DFT results

According to r2SCAN, cubic BaTiO3 [Pm-3m] (+1% uniaxial strain along [110]) has a min. optical phonon freq. at Γ (imag. as negative) of -246.3 1/cm, an average high-frequency dielectric constant of 6.053 and a direction-averaged n(0) of 2.460. When unstrained BaTiO3 (P4mm) is measured, the electronic permittivity is 5.4. When unstrained BaTiO3 (cubic perovskite, Pm-3m) is measured, the refractive index is 2.4 (single crystal). At the GFN1-xTB (tight binding) level, BP [P-6m2] shows a min. optical phonon freq. at Γ (imag. as negative) of -263.3 1/cm. According to LDA, Cd$_2$Ga$_2$O$_5$ [#164] (pressurized to 2 GPa) has a min. optical phonon freq. at Γ (imag. as negative) of 55.40 1/cm. According to LDA, SnSiC2 [P-6m2] has a min. optical phonon freq. at Γ (imag. as negative) of -163.5 1/cm. At the Tersoff (force field) level, Ge$_5$Si [#156] ((11$\bar{2}$0) biaxial strain, ε = +0.75%) shows a min. optical phonon freq. at Γ (imag. as negative) of 93.72 1/cm. According to PBE, NaMnO2 [C2/m] (on the lattice of NaNiO2) has a min. optical phonon freq. at Γ (imag. as negative) of 181.2 1/cm. According to SevenNet-0 (machine-learned potential), Ge [Ia-3] (at 4 GPa) has a min. optical phonon freq. at Γ (imag. as negative) of 42.14 1/cm. According to vdW-DF, ordered Ga$_{0.5}$Al$_{0.5}$Sb [#156] has a min. optical phonon freq. at Γ (imag. as negative) of 42.60 1/cm. According to PBE+D3(BJ), ordered ZnSe$_{0.5}$Te$_{0.5}$ [#156] has a min. optical phonon freq. at Γ (imag. as negative) of 41.78 1/cm. At the PET-OMat-S (machine-learned potential) level, SnGe3Si2N8 [Pm] shows a min. optical phonon freq. at Γ (imag. as negative) of 89.32 1/cm. At the rVV10 level, WMoSTe$_3$ [#156] ([1$\bar{1}$00] axis strained uniaxially by +2.4%) shows a min. optical phonon freq. at Γ (imag. as negative) of 22.65 1/cm. According to PET-OMat-S (machine-learned potential), ordered Nb$_{0.5}$Ta$_{0.5}$W [#99] has a min. optical phonon freq. at Γ (imag. as negative) of 111.9 1/cm. At the revPBE+D3 level, ordered ZnS$_{0.5}$Se$_{0.5}$ [#115] ((110) biaxial strain, ε = +2.4%) shows a min. optical phonon freq. at Γ (imag. as negative) of 35.97 1/cm. At the PBE+D3(BJ) level, WMoS2Se2 [P-6m2] shows a min. optical phonon freq. at Γ (imag. as negative) of 30.00 1/cm. According to SevenNet-0 (machine-learned potential), barium disilicide (BaSi$_2$) [#191] (pressurized to 1.5 GPa) has a min. optical phonon freq. at Γ (imag. as negative) of -41.32 1/cm. At the MACE-MPA-0 (machine-learned potential) level, lead zirconate (PbZrO$_3$) [#99] ((001) biaxial strain, ε = +1.5%) shows a min. optical phonon freq. at Γ (imag. as negative) of -70.78 1/cm. At the SevenNet-l3i5+D3(BJ) (machine-learned potential) level, KBiO$_2$ [#99] (remark: doubtful: it relaxed to a cell whose proportions differ from the given one's by over 8%) shows a min. optical phonon freq. at Γ (imag. as negative) of 146.0 1/cm. At the PBEsol level, alpha-W2C [P-3m1] (+1.6% biaxial strain in the (0001) plane, other dimensions held) shows a min. optical phonon freq. at Γ (imag. as negative) of 130.6 1/cm. At the PBEsol level, PbSi$_2$N$_4$ [#11] shows a min. optical phonon freq. at Γ (imag. as negative) of 16.37 1/cm. At the PET-OMat-S (machine-learned potential) level, Mg$_2$HgZnTe$_4$ [#8] shows a min. optical phonon freq. at Γ (imag. as negative) of 25.69 1/cm. According to GFN1-xTB (tight binding), WMo$_3$S$_6$Se$_2$ [#8] (remark: doubtful: it relaxed to a cell whose proportions differ from the given one's by over 8%) has a min. optical phonon freq. at Γ (imag. as negative) of 19.77 1/cm. According to LDA, Zn2AsBr [R3m, #160] has a min. optical phonon freq. at Γ (imag. as negative) of 39.84 1/cm. According to SevenNet-0 (machine-learned potential), InGa$_2$AlS$_6$ [#8] (remark: doubtful: it relaxed to a cell whose proportions differ from the given one's by over 8%) has a min. optical phonon freq. at Γ (imag. as negative) of 34.59 1/cm. According to LDA, In2CN [R-3m] has a min. optical phonon freq. at Γ (imag. as negative) of 115.3 1/cm. At the optB88-vdW level, ordered Cd$_{0.5}$Hg$_{0.5}$S [#156] shows a min. optical phonon freq. at Γ (imag. as negative) of 26.22 1/cm. According to r2SCAN, GeSb$_2$Se$_4$ [#119] has a min. optical phonon freq. at Γ (imag. as negative) of -142.0 1/cm. According to MACE-MPA-0 (machine-learned potential), SnMoN2Br2 [P-6m2] has a min. optical phonon freq. at Γ (imag. as negative) of -287.0 1/cm. According to SevenNet-l3i5 (machine-learned potential), CoIr$_2$Si$_6$ [#164] has a min. optical phonon freq. at Γ (imag. as negative) of 43.22 1/cm. At the SevenNet-0 (machine-learned potential) level, Sr$_2$HfZrO$_6$ [#87] shows a min. optical phonon freq. at Γ (imag. as negative) of -82.86 1/cm. At the PBE level, NaLiCu$_2$O$_4$ [#2] shows a min. optical phonon freq. at Γ (imag. as negative) of 72.09 1/cm. According to PBEsol, RbV2O5 [Pmmn] has a min. optical phonon freq. at Γ (imag. as negative) of 60.91 1/cm. According to PBE+D3(BJ), rutile SnO2 [P42/mnm] (+1% biaxial strain in the (001) plane) has a min. optical phonon freq. at Γ (imag. as negative) of 82.78 1/cm.